First-principles data

Calculations on hydrogen adatom on the (0001) surface of ruthenium with rev-vdW-DF2 yield a net Bader charge on the adsorbate of -0.26 e, a work function change on adsorption (one adsorbate per 1.02 nm²) of 0.00 eV and a highest harmonic wavenumber of the adsorbate of 1087 cm-1.
Calculations on Ru(acac)3 adsorbed on 4H-SiC(0001), with one OH on each top Si atom (coverage 0.56 per nm², intact) with r²SCAN+rVV10 (remark: an idealized termination) yield a net Bader charge on the adsorbate of 0.01 e, a vacuum level shift on adsorption of -0.29 eV and a magnitude of the adsorbate's Hirshfeld spin moment of 1.02 μB.
Calculations on the SiH2N(C(CH3)(NCH(CH3)2))(CH(CH3)2) surface species on Co(0001) with rev-vdW-DF2 yield a net Bader charge on the adsorbate of -0.03 e, a work function change on adsorption (one adsorbate per 1.33 nm²) of -1.40 eV and a highest harmonic wavenumber of the adsorbate of 3106 cm-1.
Calculations on SiH2I2 adsorbed on hydroxylated wurtzite ZnO(10-10), with 3.0 terminal OH, 3.0 bridging OH and 3.0 H2O per nm² (coverage 0.75 × 10¹⁴ cm⁻², molecular state) with r²SCAN+rVV10 (remark: at best metastable, as a reacted form is lower in r2SCAN+rVV10) yield a net Bader charge on the adsorbate of 0.16 e and a vacuum level shift on adsorption of 0.60 eV.
With r²SCAN+rVV10, we obtain for AlMe2Cl adsorbed on bare TiN(111), ending in Ti (coverage 1.08 × 10¹⁴ cm⁻², molecular state) (remark: the slab's magnetism is unchecked; the slab's magnetism is probably much exaggerated; at best metastable, as a reacted form is lower in r2SCAN+rVV10) a net Bader charge on the adsorbate of -2.12 e, a work function change on adsorption of 0.16 eV and a magnitude of the adsorbate's Hirshfeld spin moment of 0.13 μB.
With r²SCAN+rVV10, we obtain for InMe3 adsorbed on amorphous HfO2 with 6.7 OH per nm² (coverage 0.84 × 10¹⁴ cm⁻², molecular state) (remark: one small patch, and a learned potential made the glass) a net Bader charge on the adsorbate of -0.06 e and a vacuum level shift on adsorption of 0.53 eV.
With r²SCAN+rVV10, we obtain for Al(NMe2)3 adsorbed on bare cubic TaN(100), distorted (coverage 0.65 per nm², intact) (remark: the thin slab distorts; the surface is metastable, as it has a lower form) a net Bader charge on the adsorbate of 0.11 e and a work function change on adsorption of -0.41 eV.
With rev-vdW-DF2, we obtain for SiF3* on TiSi2(131) (C54 phase, Si/Ti termination, cell with a < b < c) a net Bader charge on the adsorbate of -0.58 e, a work function change on adsorption (one adsorbate per 1.11 nm²) of 0.59 eV and a highest harmonic wavenumber of the adsorbate of 800 cm-1.
Calculations on SiMe2(OMe)2 adsorbed on bare Cu(111) (coverage 1.14 × 10¹⁴ cm⁻², molecular state) with r²SCAN+rVV10 yield a net Bader charge on the adsorbate of -0.05 e and a work function change on adsorption of -1.71 eV.
Calculations on BuPO3H2 adsorbed on amorphous SiO2 with 4.1 Si-CH3 per nm² (coverage 0.69 per nm², intact) with r²SCAN+rVV10 (remark: one small patch, and a learned potential made the glass) yield a net Bader charge on the adsorbate of -0.03 e and a vacuum level shift on adsorption of 0.01 eV.
Calculations on H2S on p(2×2)-O/Ir(111), 0.25 ML O in fcc hollows (coverage 0.98 × 10¹⁴ cm⁻², molecular state) with r²SCAN+rVV10 yield a net Bader charge on the adsorbate of 0.26 e and a work function change on adsorption of -0.71 eV.
Calculations on CO2/CoSi2(111) (Si termination, CO precoverage 3.6 nm⁻²) (lateral cell area: 1.12 nm²) with rev-vdW-DF2 yield a net Bader charge on the adsorbate of -1.43 e, a work function change on adsorption of 0.17 eV and a highest harmonic wavenumber of the adsorbate of 1314 cm-1.
Calculations on HfCp(NMe2)3 adsorbed on hydroxylated hexagonal La2O3(0001), with 10.0 OH per nm² (coverage 0.83 × 10¹⁴ cm⁻², molecular state) with r²SCAN+rVV10 (remark: one of several forms of this termination; the surface is metastable, as it has a lower form) yield a net Bader charge on the adsorbate of -0.03 e and a vacuum level shift on adsorption of 0.75 eV.
Calculations on HCl on fluorinated cubic bixbyite In2O3(111) with F_br at 3.4 nm⁻² (coverage 0.56 × 10¹⁴ cm⁻², molecular state) with r²SCAN+rVV10 (remark: at best metastable, as a reacted form is lower in r2SCAN+rVV10) yield a net Bader charge on the adsorbate of 0.04 e and a vacuum level shift on adsorption of -0.21 eV.
Calculations on Pt(111) with adsorbed AsH3 and no other surface species or termination layer (coverage 0.94 × 10¹⁴ cm⁻², molecular state) with r²SCAN+rVV10 (remark: at best metastable, as a reacted form is lower in r2SCAN+rVV10) yield a net Bader charge on the adsorbate of 0.47 e and a work function change on adsorption of -1.01 eV.
With r²SCAN+rVV10, we obtain for Ta(NtBu)(NEt2)3 adsorbed on β-Si3N4(0001) with 6.0 OH and 6.0 NH per nm² (coverage 0.67 × 10¹⁴ cm⁻², molecular state) (remark: the surface is metastable, as it has a lower form; at best metastable, as a reacted form is lower in r2SCAN+rVV10) a net Bader charge on the adsorbate of 0.12 e and a vacuum level shift on adsorption of -0.71 eV.
Calculations on H2S/Cl-covered GaN(0001), 3 Cl per 4 top Ga (coverage 0.95 × 10¹⁴ cm⁻², molecular state) with r²SCAN+rVV10 (remark: the slab has an unscreened polarization field; a bond of the surface opens) yield a net Bader charge on the adsorbate of 0.16 e and a vacuum level shift on adsorption of 0.11 eV.
Calculations on SiHF_ads on rhodium (211) with rev-vdW-DF2 (remark: some starts fell apart, so it may be short-lived) yield a net Bader charge on the adsorbate of 0.49 e, a work function change on adsorption (one adsorbate per 1.07 nm²) of 0.23 eV and a highest harmonic wavenumber of the adsorbate of 1551 cm-1.
Calculations on W(110) with adsorbed NO and no other surface species or termination layer (coverage 0.88 × 10¹⁴ cm⁻², molecular state) with r²SCAN+rVV10 (remark: at best metastable, as a reacted form is lower in r2SCAN+rVV10) yield a net Bader charge on the adsorbate of -1.48 e, a work function change on adsorption of 0.15 eV and a magnitude of the adsorbate's Hirshfeld spin moment of 0.00 μB.
With r²SCAN+rVV10, we obtain for C2H6 adsorbed on Si(111), with one H on each top Si atom (coverage 0.87 per nm², intact) a net Bader charge on the adsorbate of -0.01 e and a vacuum level shift on adsorption of -0.03 eV.
With rev-vdW-DF2, we obtain for cyclic CH(SiI)CHCHCHCH adsorbed on Si-terminated NiSi2(111) a net Bader charge on the adsorbate of -0.98 e, a work function change on adsorption (one adsorbate per 1.15 nm²) of -0.25 eV and a highest harmonic wavenumber of the adsorbate of 3108 cm-1.
Calculations on MgCp2 adsorbed on hydroxylated α-Al2O3(0001), with 15.3 bridging OH per nm² (coverage 0.73 per nm², intact) with r²SCAN+rVV10 (remark: partly dissociated, with a bond stretched by over 18%) yield a net Bader charge on the adsorbate of 0.13 e and a vacuum level shift on adsorption of 1.40 eV.
Calculations on Hf(OiPr)4 adsorbed on bare Mo(110) (coverage 0.65 × 10¹⁴ cm⁻², molecular state) with r²SCAN+rVV10 yield a net Bader charge on the adsorbate of -0.56 e and a work function change on adsorption of -1.33 eV.
With rev-vdW-DF2, we obtain for SiH2CH3(ads) on Mo3Si(110) with Si termination a net Bader charge on the adsorbate of -0.24 e, a work function change on adsorption (one adsorbate per 1.35 nm²) of -0.45 eV and a highest harmonic wavenumber of the adsorbate of 3043 cm-1.